At the r²SCAN+rVV10 level, Gd₃GaO₆ (110)/Ta₂O₅ (100) shows a work of separation of 1.15 J/m², a shortest distance across of 2.01 Å and an interface dipole of -1.44 eV.

According to r2SCAN, a largely disordered La₃Zr/HfSiO₄ gate stack (remark: a learned potential made the glass) has a work function of the parted electrode of 2.757 eV and a unrelaxed work of separation of 3.076 J/m².

At the r²SCAN+rVV10 level, KH (110)/trigonal Si₃N₄ (101̄0) shows a work of separation of 2.07 J/m², a shortest distance across of 1.47 Å and an interface dipole of -1.27 eV.

At the r²SCAN+rVV10 level, a Rh (111)/PbF₂ (110) stack shows a spacing of 2.26 Å.

According to r2SCAN, Sr3Ca on amorphous Al2O3 (remark: a learned potential made the glass; this method failed a lab check: effective work function on HfO₂) has an effective work function of 3.196 eV.

According to r²SCAN+rVV10, Cmcm YGe3(001) on F-43m BAs(111)B has a shortest distance across of 2.00 Å and an interface dipole of -1.14 eV.

At the r2SCAN level, a Si₀.₉Al₀.₁O₀.₄₃N₁.₀₁/4H-SiC stack (remark: a learned potential made the glass) shows an insulator density of 2.609 g/cm³ and an insulator's optical permittivity of 3.268.

At the r²SCAN+rVV10 level, two-layer HfGeTe₄ (remark: this method failed a lab check: work of separation) shows a work of separation of 0.356 J/m².

At the r²SCAN+rVV10 level, an Ir (001)/corundum-structured Al₂O₃ (0001) stack (remark: this method failed a lab check: a work of adhesion's change between two substrates) shows a work of separation of 1.46 J/m², a work of adhesion (at most twice the metal's surface energy) of 1.46 J/m² and a contact angle of 126 degrees.

According to HSE06 with spin–orbit coupling, the AlGaN (Al fraction 0.0625)/AlGaN (Al fraction 0.875) heterojunction on a (0001) GaN substrate (remark: this method failed a lab check: barrier for holes) has a hole barrier from the first layer into the second of 0.410 eV.

According to r2SCAN, IrTc on amorphous Al2O3 (remark: a learned potential made the glass; this method failed a lab check: effective work function on HfO₂) has an effective work function of 4.564 eV.

At the r2SCAN level, In_Ge at the GaAs/Ge(001) heterointerface (incorporated dose: 0.78x10^14 at/cm2) shows a segregation energy (from the interior of Ge) of -0.64 eV.

At the r²SCAN+rVV10 with HSE06 band edges level, Re (101̄1) deposited on Bi₁₂GeO₂₀ (110) (remark: this method failed a lab check: a barrier's change between two metals on one substrate) shows a hole barrier of 2.23 eV.

According to r²SCAN+rVV10 with HSE06 band edges, Nb (110)/1L WSSe (S side down) (remark: this method failed a lab check: a barrier's change between two contacts, against spectra) has an electron barrier of 0.605 eV and a hole barrier of 1.325 eV.

According to r2SCAN, the TiSb₂/InGaAs₂ (001) interface has an interface energy of 0.72 J/m².

At the r²SCAN+rVV10 level, a Pd (111)/SrHfO₃ (001) stack shows a spacing of 1.75 Å.

At the r²SCAN+rVV10 level, YCuS₂ (100)/InGaSb₂ (001) [zincblende (100)] shows a work of separation of 0.45 J/m², a shortest distance across of 2.33 Å and an interface dipole of 0.05 eV.

According to r²SCAN+rVV10 with HSE06 band edges, P-3m1 PdTe2(0001) on Pnma MoO3(100) (remark: this method failed a lab check: a barrier's change between two metals on one substrate) has an electron barrier of 0.27 eV and a hole barrier of 2.93 eV.

According to r²SCAN+rVV10 with HSE06 band edges, KPrS₂ (0001) deposited on SrZn₂P₂ (0001) (remark: 4f levels left out) has a valence offset (film less substrate) of 0.86 eV and a conduction offset (film less substrate) of 2.49 eV.

At the r²SCAN+rVV10 with HSE06 band edges level, CuAlS₂ (110) deposited on HfS₃ (001) shows a valence offset (film less substrate) of 0.96 eV and a conduction offset (film less substrate) of 2.16 eV.

At the r²SCAN+rVV10 level, a Pt (111)/ZnO (112̄0) stack shows a spacing of 2.04 Å.

At the r²SCAN+rVV10 level, NdMg₂ (100)/Cr₃Si (100) shows a work of separation of 3.00 J/m², a shortest distance across of 2.74 Å and a contact potential of -1.72 eV.

At the HSE06 level, AlInP₂ (112) [zincblende (110)] deposited on ZnSnAs₂ (110), lattice match 3 (remark: not checked against measurements) shows a valence offset (film less substrate) of -0.83 eV and a conduction offset (film less substrate) of 0.70 eV.

At the r2SCAN level, the TiS/AlN (0001̄) interface shows an interface energy of 1.29 J/m².

According to HSE06 with spin–orbit coupling, the In₀.₈₁₂₅Al₀.₁₈₇₅As₀.₁₈₇₅Sb₀.₈₁₂₅/InSb heterojunction on a (110) InSb substrate (remark: a layer has next to no gap) has an electron barrier from the first layer into the second of 0.167 eV, a hole barrier from the first layer into the second of -0.078 eV, a theoretical first layer's gap of -0.012 eV and a theoretical second layer's gap of 0.077 eV.

According to r²SCAN+rVV10, HfH₂ (101)/Bi (0001) has a work of separation of 0.80 J/m², a shortest distance across of 2.65 Å and a contact potential of -0.40 eV.

According to r²SCAN+rVV10, P6/mmm LaGa2(0001) on I4/m Ti5Te4(110) has a work of separation of 1.56 J/m², a shortest distance across of 2.88 Å and a contact potential of -0.42 eV.

According to r2SCAN, the Sr₅Si₃/SiGe (100) interface has an interface energy of -0.19 J/m².

At the r²SCAN+rVV10 level, Pt(111) on LiF(001) (rock salt structure) (remark: this method failed a lab check: a work of adhesion's change between two substrates) shows a work of separation of 0.46 J/m², a work of adhesion (at most twice the metal's surface energy) of 0.46 J/m² and a contact angle of 141 degrees.

At the r²SCAN+rVV10 level, a Pt (001)/anatase-structured TiO₂ (001) stack shows a spacing of 1.94 Å.

At the r²SCAN with HSE06 band edges level, a crystalline TiC/HfO₂ gate stack (remark: a learned potential made the glass; doubtful) shows a hole barrier of 3.299 eV.

According to r²SCAN+rVV10, TiAlN₂ (001) [rock salt (100)]/HfB₁₂ (110) has a work of separation of 3.25 J/m², a shortest distance across of 2.18 Å and a contact potential of -2.74 eV.